Calculated properties

crystal  symmetry  system  method  remark  result
TiO2  Pnma  (001) surface, 18.1 Å film  r2SCAN meta-GGA  -  nearest-neighbor distance averaged over all atoms 1.837 Å; film thickness t from the outermost nuclear positions 16.86 Å; separation of the closest pair of atoms 1.777 Å
(10-10) MnGe surface  P6/mmm  15.9 Å film  HISS  doubtful: it includes the strain energy of another functional's geometry  surface formation energy 0.54 J/m2
GaI2  Cm  -  r²SCAN+rVV10  -  lattice parameter a 8.332 Å; lattice parameter b 10.11 Å; unit cell dimension c 7.058 Å
U4Ir4TlIn  P4/m  -  PBEsol+SOC  -  N(E) within ~0.4 eV of EF 1.907 states/eV per atom; maximum spin magnetic moment on a single atom 0.557 μB; largest magnitude of the atomic orbital moment μL 0.891 μB; enthalpy of mixing ΔH_mix from the P4/mbm end members U2Ir2In and U2Ir2Tl -0.151 meV per atom
Mg2CdZn3S6  Cm  Cd_Mg^{×} (site 2 of 2), 24-atom cell, from the pure elements  PBEsol+D3  doubtful: it includes the strain energy of another functional's geometry  ΔEf 1.56 eV
(110) Hf4MnFe3 surface  P4/mmm  11.0 Å film  GGA-PBEsol  -  net spin moment 0.32 μB/atom
TiSn3S6Se2  R-3m  V_S^{×}, 24-atom cell, from the pure elements  HSE06 hybrid DFT  doubtful: it includes the strain energy of another functional's geometry  ΔEf 1.08 eV
C3N  Cmmm  S_N, 6.25% S  DFT-LDA  doubtful: the moment doesn't fit the electron count, so bands are partly filled on this k-mesh  total magnetic moment per cell 0.873 μB; maximum spin magnetic moment on a single atom 0.489 μB
In2BiSbO4  P2/m  -  SevenNet-0 (machine-learned potential)  -  V/N 17.0 Å³/atom
V2Se5  Pmmn  -  r²SCAN+rVV10  doubtful: it includes the strain energy of another functional's geometry  formation enthalpy -0.41 eV atom⁻¹
CdP2  Pna21  Ni substituting for P (site 2 of 2), 1 in 16  HSE06 hybrid DFT  doubtful: it includes the strain energy of another functional's geometry  ΔE_sub 2.01 eV
(110) VMnFeCo surface  F-43m  4.0 Å film  r2SCAN meta-GGA  doubtful  N(E) within ~0.2 eV of EF 0.712 states/eV per atom; spin polarization P close to the Fermi level -48.20 %; maximum spin magnetic moment on a single atom 3.650 μB